DFT results

Al3 Bi1 In1 P3 (P3m1, trigonal) was studied in PET-MAD-S 1.6 (machine-learned potential), where its cell volume per atom equals 24.4 Å^3/atom.
Within LDA, Bi1 Rb1 Se1 Te1 (R3m, rhombohedral) is found to have a cell volume per atom of 33.0 Å^3/atom.
Al3 In1 Sb4 (Pmm2, orthorhombic) (+0.8% uniaxial deformation along [100]) was studied in LDA, where its cell volume per atom equals 30.0 Å^3/atom.
Within HSE06, Br5 Fr2 Mo1 O1 (I4mm, tetragonal) is found to have a cell volume per atom of 37.7 Å^3/atom.